Simulation summary

According to LC-ωPBE-D3(BJ)/SMD//B3LYP-D4, Si-O bond breaking by HF in the water-solvated Si(CH₃)₂(OH)-OSiH₃ cluster model of a low-permittivity organosilicate (3 further explicit waters, etchant at 1 mol/L, associative path) (remark: this method missed its lab check; the change with temperature is unreliable) has a log10 of the Eyring rate per bond in s⁻¹ (80 °C, 1 mol/L of etchant) of -1.2.

According to PBE0-D3(BJ)/SMD//B3LYP-D4, F⁻-mediated Si–N bond scission in aqueous solution at a SiH-NH vertex of the Si₄(NH)₆ cage (silicon nitride cluster model, H on the other vertices) (3 further explicit waters, etchant at 1 mol/L, associative path) (remark: this method missed its lab check; the change with temperature is unreliable; ωB97M-V's Si-N barriers are far below those from measured etch rates) has a log10 of the Eyring rate per bond in s⁻¹ (80 °C, 1 mol/L of etchant) of 3.5.

According to r2SCAN-D4/SMD//B3LYP-D4, the aqueous cleavage of the Hf-O bond of Hf(OH)3-OHf(OH)3 (a cluster model of HfO2) by acid hydrolysis with H3O⁺ (1 further explicit water, etchant at 1 mol/L, hydrolysis) (remark: this method missed its lab check; the change with temperature is unreliable; the metal has fewer neighbors than in many solids, so may react far more easily than its film; the metal may hold too few waters; with so few waters the separated reactants lie too high, so the etchant seems too reactive; ωB97M-V's barriers on metals are below measured ones; forms with a further bridge, which can be much lower, were left out) has a log10 of the Eyring rate per bond in s⁻¹ (80 °C, 1 mol/L of etchant) of 4.4 and a log10 of the Eyring rate per bond in s⁻¹ (160 °C, 1 mol/L of etchant) of 5.8.

According to r2SCAN-D4/SMD//B3LYP-D4, the aqueous cleavage of the Sn-N bond of Sn(OH)3-NHSn(OH)3 (a cluster model of the oxidised surface of a nitride of Sn) by water (3 further explicit waters, in pure water, hydrolysis) (remark: this method missed its lab check; the change with temperature is unreliable; the metal has fewer neighbors than in many solids, so may react far more easily than its film; the metal may hold too few waters; ωB97M-V's barriers on metals are below measured ones; forms with a further bridge, which can be much lower, were left out) has a log10 of the Eyring rate per bond in s⁻¹ (80 °C, in pure water) of 4.7 and a log10 of the Eyring rate per bond in s⁻¹ (160 °C, in pure water) of 6.3.

At the r2SCAN-D4/SMD//B3LYP-D4 level, the aqueous cleavage of the Si-O bond of Si(OSiH3)2(SiH3)-OSiH3 (a cluster model of silicon's native oxide) by F⁻ (3 further explicit waters, etchant at 1 mol/L, associative path) (remark: this method missed its lab check; the change with temperature is unreliable) shows a log10 of the Eyring rate per bond in s⁻¹ (80 °C, 1 mol/L of etchant) of 1.5.

According to PBE0-D3(BJ)/SMD//B3LYP-D4, neutral Si–N hydrolysis of Si(NHSiH₃)₂F-NHSiH₃ (Si3N4 cluster model) in water (3 further explicit waters, in pure water, associative path) (remark: this method missed its lab check; the change with temperature is unreliable; ωB97M-V's Si-N barriers are far below those from measured etch rates) has a log10 of the Eyring rate per bond in s⁻¹ (80 °C, in pure water) of 1.8 and a log10 of the Eyring rate per bond in s⁻¹ (160 °C, in pure water) of 2.0.

At the LC-ωPBE-D3(BJ)/SMD//B3LYP-D4 level, the aqueous cleavage of the Al-O bond of Al(OH)2(H2O)-OSi(OH)3 (a cluster model of a silicate of Al) by oxalic acid (3 further explicit waters, etchant at 1 mol/L, a path on which the metal first binds the new group) (remark: this method missed its lab check; the change with temperature is unreliable; the metal has fewer neighbors than in many solids, so may react far more easily than its film; the metal may hold too few waters; ωB97M-V's barriers on metals are below measured ones; forms with a further bridge, which can be much lower, were left out) shows a log10 of the Eyring rate per bond in s⁻¹ (80 °C, 1 mol/L of etchant) of 4.4.

According to ωB97M-V/C-PCM//B3LYP-D4, the oxidative attack of H₂O₂ together with NH₃ on the Si–Si bond of the silicon model cluster Si(SiH₃)F₂-SiH₃ in water (3 further explicit waters, etchant at 1 mol/L, its parts already together, multistep oxidation) (remark: this method missed its lab check; the change with temperature is unreliable) has a log10 of the Eyring rate per bond in s⁻¹ (80 °C, 1 mol/L of preassociated etchant) of 7.1.